Simulation summary

clean Si(001)-2×1, reaction SiH3Cl(g) → SiH2Cl* + H* (dissociative adsorption) at neighbouring atoms of two dimers in one row (bare Ge and bare Ge), 2.36 nm² cell
functional: rev-vdW-DF2//r2SCAN+rVV10
remark: not checked against measurements
reactant adsorption energy (negative if bound): -0.47 eV

amorphous In2O3, O atom (bonded to 4 In; 3.82 Å from the defect) at interstitial H (charge -1; as a hydroxyl; nearest metals In at 2.6 Å, In at 2.7 Å, In at 2.7 Å, In at 2.9 Å and In at 3.5 Å)
functional: r2SCAN
remark: such values missed their lab check; a learned potential made the glass; it may ionize in a larger cell; metals trap two of the electrons, and in HSE06 such forms are almost never as stable as charge +1; includes a lasting rearrangement of the glass
¹⁷O C_Q: 2.42 MHz
EFG asymmetry parameter η: 0.56

cubic Y2O3 [Ia-3, No. 206], Al-for-Y substitution next to a N-for-O substitution (Al_Y–N_O), charge +2, spin 1/2, on the Y site with 6 O at a mean 2.28 Å, about C1 symmetry, nucleus: Y with 6 O at 2.19 to 2.54 Å, 3.47 Å from the atom with the most spin
functional: r2SCAN on HSE06 geometries
Voronoi spin population of the atom: 0.005 electrons

In-Ga-O in the amorphous phase (In:Ga at. ratio 1:1), In atom (bonded to 6 O at 2.08 to 2.38 Å), undefected host, quenched structure no. 8
functional: LAK on r2SCAN geometries
remark: such values missed their lab check, which had only other elements; a learned potential made the glass
¹¹⁵In NMR quadrupolar coupling parameter C_Q: 280 MHz

bare GaAs (110) substrate, N atom (bonded to 2 C and Sn, and to Ga of the surface) of intact adsorbed Sn(NMe2)4, at a coverage of 0.74/nm²
functional: HSE06 ΔSCF on r2SCAN+rVV10 geometries
remark: its lab check passed, but had no case like this; partly dissociated, with a bond stretched by over 18%
N 1s binding energy (referenced to the vacuum level of the adsorbate-free surface, calibrated to one measured line): 403.78 eV

SiO2 on GaN(1-100), O vacancy (charge 0; 5.5 Å into the amorphous SiO2 from the interface; nearest its centre are Si at 1.3 Å, Si at 1.4 Å and O at 2.2 Å) in a stack
functional: PBEsol on HSE06 geometries
remark: atoms' shifts narrowly missed their lab check; one small model of the interface
initial-state Si 2p BE with the defect minus that without it, for one atom 1.3 Å from the defect center: -0.01 eV
initial-state Si 2p BE with the defect minus that without it, for one atom 1.4 Å from the defect center: 0.00 eV
initial-state O 1s BE with the defect minus that without it, for one atom 2.2 Å from the defect center: 0.20 eV
initial-state O 1s BE with the defect minus that without it, for one atom 2.3 Å from the defect center: 0.07 eV
defect-induced initial-state O 1s binding-energy shift averaged over 2 atoms 2.4 Å from the defect center: 0.07 eV
initial-state O 1s BE with the defect minus that without it, for one atom 2.5 Å from the defect center: 0.05 eV

surface reaction HCOOH(ads) → COOH(ads) + H(ads) on Cp-covered Ir(111) (1.9 Cp nm⁻²), supercell area of 1.61 nm²
functional: RPBE//rev-vdW-DF2
remark: the layer has a lower arrangement that the search missed
reverse reaction barrier with respect to separately adsorbed products: 1.08 eV

pristine aluminum (111) substrate, surface Al atom (bonded to 7 Al, and to C of the adsorbate; 0.2 Å above the adsorbate-free surface's top heavy atom) beside intact adsorbed CO2, at a coverage of 0.91/nm²
functional: r2SCAN on r2SCAN+rVV10 geometries
remark: at best metastable, as a reacted form is lower
Q_Bader of Al (ground state): 0.69 e
final-state Bader charge of Al, including the core-hole charge: -0.62 e

homogeneous gas-phase protolytic reaction between SiCl(CH3)3 and CH3SH producing SiCl(CH3)2(SCH3) and CH4
functional: transition-state theory with Eckart tunneling on r2SCAN-D4//ωB97X-D3(BJ)
remark: the same calculation in ωB97M-V missed its lab check on rates
log10 k_HPL at 100 °C (k in cm³/molecule/s): -41.8
log10 k_HPL at 200 °C (k in cm³/molecule/s): -36.1
log10 k_HPL at 300 °C (k in cm³/molecule/s): -32.3
log10 k_HPL at 400 °C (k in cm³/molecule/s): -29.6

GaAlAs2 in the P-4m2 structure with 3.12% substitution of As by Te (6.8×10²⁰ cm⁻³), ordered alloy supercell, periodic charge-neutral doping, pristine r2SCAN lattice constants
functional: r2SCAN
remark: not checked against measurements
change in Fermi level penetration into the conduction band caused by the spin–orbit interaction (undoped host, rigid-band model, matched electron concentration): -0.001 eV

4H-SiC [P63mc], Cl on C's site next to Sc on Si's site, 4H polytype, charge +2, on the C site with 4 Si at 1.89 Å and the Si site with 4 C at 1.88 to 1.89 Å, atom: C with 3 Si at 1.82 to 1.86 Å and 1 Sc at 2.06 Å, 2.1 Å from the defect
functional: PBEsol ΔSCF on r2SCAN geometries
remark: such values missed their lab check
ΔEB(C 1s) relative to the same site in the perfect lattice: -0.30 eV
C 1s core-level shift with respect to the site-averaged pristine bulk value: -0.32 eV

WBr5(ads) on Si-terminated t-WSi2(112) (Br precoverage = 5.6 nm⁻²), supercell area of 1.24 nm²
functional: rev-vdW-DF2
remark: the surface itself rearranges; the layer rearranges into a higher form than its reference, and a lower one may exist; the layer has a lower arrangement that the search missed
minimum adsorbate–surface Br–Si distance: 2.47 Å
maximum W–Br bond distance in the adsorbate: 2.67 Å

α-cristobalite SiO2(101) with 4.9 NH2 per nm², etch step (*O)3Si(OH) + H2O(g) → (*O)2Si(OH)2 + *OH (H2O breaking the Si-O back bond), 1.63 nm² cell
functional: r2SCAN+rVV10
remark: not checked against measurements; the surface is metastable, as it has a lower form
E_ads of the reactant (negative if bound): -0.58 eV
reaction energy ΔEr (product relative to isolated reactants): -0.13 eV

Ru [P6_3/mmc, No. 194], Ag randomly substituted for Ru, defect-to-lattice-site ratio 6.2:100
functional: PBEsol
typical nearest-neighbour Ag–Ag separation: 3.57 Å
typical dNN(Ag→Ru): 2.67 Å
typical nearest-neighbour Ru–Ru separation: 2.59 Å

single W adatom at a triangular-microfacet step edge (B step) on the (0001) face of Os
functional: RPBE
remark: the same calculation in r2SCAN+rVV10 missed its lab check on barriers
upper-terrace diffusion barrier (hopping): 0.726 eV
Ea for hopping along the step foot: 1.032 eV
interlayer hopping barrier Ea, upper step edge → lower terrace: 0.883 eV
step-edge (Ehrlich–Schwoebel) barrier for interlayer hopping, descent saddle minus terrace saddle: 0.302 eV
step-descent barrier by exchange, from the upper step edge: 0.982 eV
Ehrlich–Schwoebel barrier for exchange (step-descent saddle energy minus terrace saddle energy): 0.401 eV

diamond (Fd-3m) with Tl on 1.56% of the C sites (2.8×10²¹ cm⁻³), periodic array of neutral dopants, at the undoped r2SCAN lattice, no spin-orbit coupling
functional: LAK on r2SCAN geometries
remark: not checked against measurements
ratio of doped to undoped valence-band velocity, folding-corrected, at the level for one hole per dopant: 0.79
spectral weight remaining in the unfolded VB where the Fermi level would lie for one hole per dopant: 62 %
Tl-projected weight of the valence band at the energy reached by one hole per dopant: 2.7 %
share of the band on the replaced atom before doping, valence band, at the level that one hole per dopant would reach: 1.6 %